{"formula": "In₂SbTe₂", "sg": "Pm", "xc": "r2SCAN+rVV10", "theoretical density [g/cm3]": 5.46, "energy above the convex hull of competing phases [meV per atom]": 26, "energy of cohesion [eV/atom]": 2.94}
{"formula": "Sn(OH)Br", "sg": "P-42₁c", "case": "ISPIN = 1", "xc": "r2SCAN+rVV10", "theoretical density [g/cm3]": 4.66, "energy of cohesion [eV/atom]": 3.61}
{"formula": "Ca₃Co₂O₅", "sg": "R-3m", "xc": "r2SCAN+U", "theoretical density [g/cm3]": 4.44, "energy above the convex hull of competing phases [meV per atom]": 44}
{"formula": "BaMg₂Te₃", "sg": "Pmn2₁", "xc": "r²SCAN", "theoretical density [g/cm3]": 4.22, "energy above the convex hull of competing phases [meV per atom]": 25, "energy of cohesion [eV/atom]": 3.43}
{"formula": "ScAgC", "sg": "C2/m", "xc": "r²SCAN", "theoretical density [g/cm3]": 5.59, "energy above the convex hull of competing phases [meV per atom]": 197, "energy of cohesion [eV/atom]": 5.04, "N(EF) [per eV per atom]": 0.33}
{"formula": "MgNiFeSnSe₄", "sg": "Pm", "xc": "r2SCAN+rVV10", "theoretical density [g/cm3]": 5.47, "energy above the convex hull of competing phases [meV per atom]": 81, "energy of cohesion [eV/atom]": 3.83, "N(EF) [per eV per atom]": 0.43}
{"formula": "InSbTe", "sg": "Pnma", "xc": "r2SCAN+rVV10", "theoretical density [g/cm3]": 6.03, "energy of cohesion [eV/atom]": 2.95}
{"formula": "TiV₅GaSb", "sg": "Pmm2", "xc": "r²SCAN", "theoretical density [g/cm3]": 6.85, "energy above the convex hull of competing phases [meV per atom]": 76, "energy of cohesion [eV/atom]": 4.42, "N(EF) [per eV per atom]": 0.93}
{"formula": "CaGa₅Si₃", "sg": "C2/m", "xc": "r²SCAN", "theoretical density [g/cm3]": 4.32, "energy above the convex hull of competing phases [meV per atom]": 48, "energy of cohesion [eV/atom]": 3.55, "N(EF) [per eV per atom]": 0.19}
{"formula": "Lu₂SnO₄", "sg": "P-1", "xc": "r2SCAN+rVV10", "theoretical density [g/cm3]": 8.26, "energy above the convex hull of competing phases [meV per atom]": 113, "energy of cohesion [eV/atom]": 6.55}
{"formula": "Lu₂Co₁₅Ru₂", "sg": "P6₃/mmc", "xc": "r²SCAN", "theoretical density [g/cm3]": 9.88, "energy above the convex hull of competing phases [meV per atom]": 32, "energy of cohesion [eV/atom]": 4.92, "N(EF) [per eV per atom]": 0.59}
{"formula": "Y₂Mn₂O₅", "sg": "Cm", "xc": "r2SCAN+U", "theoretical density [g/cm3]": 4.78, "energy above the convex hull of competing phases [meV per atom]": 141}
{"formula": "neltnerite (CaMn₆SiO₁₂)", "xc": "r2SCAN+U", "theoretical density [g/cm3]": 4.59, "energy above the convex hull of competing phases [meV per atom]": -12, "experiment": "density = 4.65 g/cm³ (neltnerite, X-ray cell)"}
{"formula": "Re₉Os₉B₂", "sg": "P-6m2", "xc": "r²SCAN", "theoretical density [g/cm3]": 20.90, "energy above the convex hull of competing phases [meV per atom]": 33, "energy of cohesion [eV/atom]": 7.68, "N(EF) [per eV per atom]": 0.50}
{"formula": "VTe4", "sg": "P4/mcc", "xc": "r2SCAN+rVV10", "theoretical density [g/cm3]": 6.32, "energy above the convex hull of competing phases [meV per atom]": 88, "energy of cohesion [eV/atom]": 3.20}
{"formula": "ordered Rb₀.₅Na₀.₅NO₃", "sg": "Pc", "xc": "r²SCAN", "theoretical density [g/cm3]": 2.58, "energy above the convex hull of competing phases [meV per atom]": 17, "energy of cohesion [eV/atom]": 3.86}
{"formula": "Ba₃ScPtBi₄", "sg": "Cm", "case": "ISPIN = 1", "xc": "r²SCAN", "theoretical density [g/cm3]": 7.75, "energy of cohesion [eV/atom]": 3.77, "N(EF) [per eV per atom]": 0.347}
{"formula": "AgZn2InSe4", "sg": "P-3m1", "xc": "r2SCAN+rVV10", "theoretical density [g/cm3]": 6.13, "energy above the convex hull of competing phases [meV per atom]": 64, "energy of cohesion [eV/atom]": 3.10}
{"formula": "ordered BiSb₁.₅P₁.₅", "sg": "C2/m", "xc": "r2SCAN+rVV10", "theoretical density [g/cm3]": 6.29, "energy above the convex hull of competing phases [meV per atom]": 82, "energy of cohesion [eV/atom]": 2.94, "N(EF) [per eV per atom]": 0.02}
{"formula": "CaMnAl₂O₆", "sg": "R-3m", "xc": "r2SCAN+U", "theoretical density [g/cm3]": 3.50, "energy above the convex hull of competing phases [meV per atom]": 286, "N(EF) [per eV per atom]": 0.19}
{"formula": "Ba₂Sr₂BeO₅", "sg": "Pmc2₁", "xc": "r²SCAN", "theoretical density [g/cm3]": 5.24, "energy above the convex hull of competing phases [meV per atom]": 27, "energy of cohesion [eV/atom]": 5.46}
{"formula": "Sr₄ON₂", "sg": "P-1", "xc": "r²SCAN", "theoretical density [g/cm3]": 4.36, "energy above the convex hull of competing phases [meV per atom]": 67, "energy of cohesion [eV/atom]": 4.07}
{"formula": "Sn₂O₄Se", "sg": "P-3m1", "xc": "r2SCAN+rVV10", "theoretical density [g/cm3]": 5.56, "energy above the convex hull of competing phases [meV per atom]": 379, "energy of cohesion [eV/atom]": 4.30, "N(EF) [per eV per atom]": 0.16}
{"formula": "BaCuGaP₂", "sg": "Pmc2₁", "xc": "r²SCAN", "theoretical density [g/cm3]": 5.41, "energy above the convex hull of competing phases [meV per atom]": 22, "energy of cohesion [eV/atom]": 3.84, "N(EF) [per eV per atom]": 0.03}
{"formula": "LaBiZnO₄", "sg": "P-42₁m", "xc": "r2SCAN+rVV10", "theoretical density [g/cm3]": 7.44, "energy above the convex hull of competing phases [meV per atom]": 70, "energy of cohesion [eV/atom]": 5.09}
{"formula": "Ba5GeN2", "sg": "P21/m", "xc": "r²SCAN", "theoretical density [g/cm3]": 4.60, "energy above the convex hull of competing phases [meV per atom]": 31, "energy of cohesion [eV/atom]": 3.56, "N(EF) [per eV per atom]": 0.32}
{"formula": "HgAlSiSb₃", "sg": "Pm", "xc": "r2SCAN+rVV10", "theoretical density [g/cm3]": 6.17, "energy above the convex hull of competing phases [meV per atom]": 47, "energy of cohesion [eV/atom]": 2.98, "N(EF) [per eV per atom]": 0.09}
{"formula": "CaIn2O2", "sg": "Cm", "xc": "r²SCAN", "theoretical density [g/cm3]": 5.66, "energy above the convex hull of competing phases [meV per atom]": 118, "energy of cohesion [eV/atom]": 4.31, "N(EF) [per eV per atom]": 0.08}
{"formula": "In2CrO3", "sg": "C2/m", "xc": "r2SCAN+U", "theoretical density [g/cm3]": 4.85, "energy above the convex hull of competing phases [meV per atom]": 221}
{"formula": "AlF₃", "sg": "P4₁2₁2", "xc": "r²SCAN", "theoretical density [g/cm3]": 2.81, "energy above the convex hull of competing phases [meV per atom]": 230, "energy of cohesion [eV/atom]": 5.20, "experiment": "AlF3 (R-3c): cohesive energy = 5.35 eV per atom (heats of formation); AlF3 (trigonal, R-3c): density = 3.1 g/cm³"}
{"formula": "Ag₂Zn₃SiAs₄", "sg": "P-1", "xc": "r²SCAN", "theoretical density [g/cm3]": 5.96, "energy above the convex hull of competing phases [meV per atom]": 74, "energy of cohesion [eV/atom]": 2.76, "N(EF) [per eV per atom]": 0.23}
{"formula": "Sn₂GeO₄", "sg": "P-1", "xc": "r2SCAN+rVV10", "theoretical density [g/cm3]": 5.55, "energy above the convex hull of competing phases [meV per atom]": 70, "energy of cohesion [eV/atom]": 4.80}